Simulation summary

AlN (P63mc), ordered alloy with Sc on 1 of 4 Al sites, wurtzite, charge-neutral Al3ScN4 supercell, space group P3m1, Sc occupying entire (0001) planes, uniaxial tension along [0001], other stress components relaxed
functional: DFT-r2SCAN
remark: not checked against measurements; earlier instabilities weren't tested
ideal tensile strength (first peak of the true stress): 35.5 GPa
engineering tensile strain at the peak stress: 16.5 %
change in the ideal tensile strength from the pure host's: -16.8 %

Cu (Fm-3m), under a constant hydrostatic tension of 2 GPa, in tension along [111], other stresses relaxed, stress and strain counted from the hydrostatic state
functional: DFT-PBEsol
remark: not checked against measurements; in r2SCAN an instability sets in before the peak
ideal tensile strength (first peak of the true stress): 23.7 GPa
engineering tensile strain at the peak stress: 22.5 %

Si (Fd-3m), ordered alloy with B on 1 of 16 Si sites, neutral Si15B supercell, space group F-43m, uniaxial tension along [111], all other stress components relaxed
functional: DFT-PBEsol
remark: not checked against measurements; earlier instabilities weren't tested
ideal tensile strength (first peak of the true stress): 20.9 GPa
engineering tensile strain at the peak stress: 17.5 %
change in the ideal tensile strength from the pure host's: 3.4 %

GaAs (F-43m), ordered alloy with Si on 1 of 8 Ga sites, neutral Ga7SiAs8 supercell, space group F-43m, uniaxial tension along [111], all other stress components relaxed
functional: HSE06 on r²SCAN geometries
remark: not checked against measurements; earlier instabilities weren't tested
ideal tensile strength (estimated at r2SCAN's peak strain): 12.0 GPa

interstitial boron impurity at the Σ3 (111)[1-10] symmetric tilt grain boundary in body-centered cubic molybdenum, 0.17 nm² of boundary per B atom, tensile test along the boundary normal at T = 0 K, in-plane lattice constants held fixed, 30-site bicrystal, shortest in-plane dimension 4.5 Å, boundary separation 14 Å
functional: RPBE
remark: not checked against measurements; usually a few % past an instability
ideal tensile strength (the highest normal stress): 29.9 GPa

Ge (Fd-3m), under [110] uniaxial tensile stress
functional: RPBE
remark: the same calculation in r2SCAN missed its lab check
ideal tensile strength (first peak of the true stress): 10.7 GPa

InP (F-43m), ordered alloy with Sc on 1 of 8 In sites, neutral In7ScP8 supercell, space group F-43m, uniaxial tension along [111], all other stress components relaxed
functional: DFT-PBEsol
remark: not checked against measurements; earlier instabilities weren't tested
ideal tensile strength (first peak of the true stress): 12.1 GPa
engineering tensile strain at the peak stress: 17.5 %
change in the ideal tensile strength from the pure host's: -3.6 %

MoP (P-6m2), WC-type, uniaxial tension along [2-1-10], other stress components relaxed
functional: RPBE
remark: the same calculation in r2SCAN missed its lab check
ideal tensile strength (first peak of the true stress): 21.1 GPa